First-principles data

compound  space group  method  r2SCAN electron mean free path at 300 K, including any spin-orbit correction [nm]  phonon contribution to the electrical resistivity at 300 K [micro-ohm cm]
monoclinic Ba4AsSBr2  No. 10  phonons alone in r2SCAN, at 300 K  10.0  37.65